Simulation summary

We ran r²SCAN+SOC on orthorhombic TaCrSi (Pnma) and found that its anisotropy constant K is 1.62 MJ/m³ and its magnetocrystalline anisotropy (MCA) is 0.44 meV per magnetic atom.
We ran r²SCAN+SOC on tetragonal Ti₅FeIr₄ (P4/mmm) and found that its anisotropy constant K is 0.45 MJ/m³ and its magnetocrystalline anisotropy (MCA) is 0.41 meV per magnetic atom.
We ran r²SCAN+SOC on Tl2CrCl5 (P4/mmm) and found that its anisotropy constant K is -0.010 MJ/m³ and its magnetocrystalline anisotropy (MCA) is -0.014 meV per magnetic atom.
We ran r²SCAN+SOC on orthorhombic Y₂MgCo₂ (Cmmm) and found that its anisotropy constant K is 0.12 MJ/m³ and its magnetocrystalline anisotropy (MCA) is 0.040 meV per magnetic atom.
When V2MnIr2CuAl2 (P-4m2) is calculated with r²SCAN+SOC, the anisotropy constant K is 1.28 MJ/m³ and the magnetocrystalline anisotropy (MCA) is 0.86 meV per magnetic atom.
We ran r²SCAN+SOC on cubic Cr₃IrN (Pm3̄m) and found that its anisotropy constant K is 4.25 MJ/m³, its magnetocrystalline anisotropy (MCA) is 0.52 meV per magnetic atom, its anisotropy field is 34 T, its magnetic hardness parameter κ is 7.46 and its theoretical maximum energy product is 19 kJ/m³.
When Co2Ni (C2/m) is calculated with r²SCAN+SOC, the anisotropy constant K is 0.16 MJ/m³, the magnetocrystalline anisotropy (MCA) is 0.010 meV per magnetic atom, the anisotropy field is 0.25 T, the magnetic hardness parameter κ is 0.28 and the theoretical maximum energy product is 267 kJ/m³.
When FeNi3Pd4 (C2/m) is calculated with r²SCAN+SOC, the anisotropy constant K is 0.22 MJ/m³, the magnetocrystalline anisotropy (MCA) is 0.036 meV per magnetic atom, the anisotropy field is 0.69 T, the magnetic hardness parameter κ is 0.65 and the theoretical maximum energy product is 129 kJ/m³.
We ran r²SCAN+SOC on monoclinic ZrNiPt₆ (C2/m) and found that its anisotropy constant K is 1.30 MJ/m³ and its magnetocrystalline anisotropy (MCA) is 1.0 meV per magnetic atom.
When orthorhombic HfCoB₄ (Cmmm) is calculated with r²SCAN+SOC, the anisotropy constant K is 0.17 MJ/m³ and the magnetocrystalline anisotropy (MCA) is 0.054 meV per magnetic atom.
When orthorhombic Hf₄MnN₂ (Cmcm) is calculated with r²SCAN+SOC, the anisotropy constant K is 0.43 MJ/m³ and the magnetocrystalline anisotropy (MCA) is 0.28 meV per magnetic atom.
When monoclinic HfVTe₄ (P2/m) is calculated with r²SCAN+SOC, the anisotropy constant K is 0.030 MJ/m³ and the magnetocrystalline anisotropy (MCA) is 0.033 meV per magnetic atom.
We ran r²SCAN+SOC on Cr6AlSn (R-3) and found that its anisotropy constant K is 0.47 MJ/m³ and its magnetocrystalline anisotropy (MCA) is 0.061 meV per magnetic atom.
When Ti3Co4Cu (R-3m) is calculated with r²SCAN+SOC, the anisotropy constant K is 0.14 MJ/m³ and the magnetocrystalline anisotropy (MCA) is 0.023 meV per magnetic atom.
We ran r²SCAN+SOC on LaFeRhGe2 (I-4m2) and found that its anisotropy constant K is 0.11 MJ/m³ and its magnetocrystalline anisotropy (MCA) is 0.066 meV per magnetic atom.
When NiPd2 (I4/mmm) is calculated with r²SCAN+SOC, the anisotropy constant K is -1.33 MJ/m³ and the magnetocrystalline anisotropy (MCA) is -0.34 meV per magnetic atom.
We ran r²SCAN+SOC on tetragonal Sc₄TiCo₅ (P4/mmm) and found that its anisotropy constant K is -0.044 MJ/m³ and its magnetocrystalline anisotropy (MCA) is -0.0083 meV per magnetic atom.
We ran r²SCAN+SOC on cubic Ni₃CrSe₄ (P4̄3m) and found that its anisotropy constant K is -0.13 MJ/m³ and its magnetocrystalline anisotropy (MCA) is -0.041 meV per magnetic atom.
We ran r²SCAN+SOC on Ac2MgRuO6 (Fm-3m) and found that its anisotropy constant K is -3.26 MJ/m³ and its magnetocrystalline anisotropy (MCA) is -2.6 meV per magnetic atom.
When tetragonal Nb₂CoIr₉ (P4/mmm) is calculated with r²SCAN+SOC, the anisotropy constant K is -2.55 MJ/m³ and the magnetocrystalline anisotropy (MCA) is -2.8 meV per magnetic atom.
We ran r²SCAN+SOC on tetragonal Fe₂Zn₃ (I4/mmm) and found that its anisotropy constant K is 0.20 MJ/m³, its magnetocrystalline anisotropy (MCA) is 0.040 meV per magnetic atom, its anisotropy field is 0.54 T, its magnetic hardness parameter κ is 0.54 and its theoretical maximum energy product is 175 kJ/m³.
We ran r²SCAN+SOC on tetragonal Co₄ZnAl₅ (P4/mmm) and found that its anisotropy constant K is -0.016 MJ/m³ and its magnetocrystalline anisotropy (MCA) is -0.0031 meV per magnetic atom.
We ran r²SCAN+SOC on Ba2MnSe3 (Cmcm) and found that its anisotropy constant K is 0.019 MJ/m³ and its magnetocrystalline anisotropy (MCA) is 0.023 meV per magnetic atom.
When tetragonal Co₂Rh₉Pt (P4/mmm) is calculated with r²SCAN+SOC, the anisotropy constant K is 0.72 MJ/m³ and the magnetocrystalline anisotropy (MCA) is 0.37 meV per magnetic atom.